DFT results

According to HSE06 hybrid DFT, the N_C–Ge_C complex in cubic diamond (carbon) (charge 0, spin 1/2, about Cs symmetry, nucleus: C with 4 C at 1.54 to 1.55 Å, 2.52 Å from the atom with the most spin, mean of 2 alike) has an isotropic ¹³C hyperfine coupling a of 12.1 MHz, an axial ¹³C hyperfine coupling b (A∥ = a + 2b) of 1.23 MHz, a net spin on the atom (in its Voronoi cell) of 0.009 electrons, a net s spin on the atom (in its PAW sphere) of 0.002 electrons and a net p spin on the atom (in its PAW sphere) of 0.005 electrons.
According to HSE06 hybrid DFT, the Mg_Si–Ga_Si complex in 4H-silicon carbide (P63mc, hexagonal) (4H polytype, charge 0, spin 3/2, on the hexagonal site of Si and the quasi-cubic site of Si, about Cs symmetry, nucleus: C with 2 Si at 1.82 Å, 1 Ga at 1.99 Å and 1 Mg at 2.08 Å, with the most spin) has an isotropic ¹³C hyperfine coupling a of 14.2 MHz, an axial ¹³C hyperfine coupling b (A∥ = a + 2b) of 16.3 MHz, a net spin on the atom (in its Voronoi cell) of 0.551 electrons, a net s spin on the atom (in its PAW sphere) of 0.016 electrons and a net p spin on the atom (in its PAW sphere) of 0.301 electrons.